Calculated properties

InSiP3 [Pnma]
functional: HSE06
calculated least direct gap: 0.95 eV
calculated band gap with spin-orbit coupling: 0.50 eV

ordered Ta1.5Nb0.5Se [P4mm]
functional: r2SCAN+rVV10
interband ε2 (0.5 eV): 62
interband ε2 (0.75 eV): 33
interband ε2 (1 eV): 34
interband ε2 (1.25 eV): 46
interband ε2 (1.5 eV): 27
interband ε2 (2 eV): 15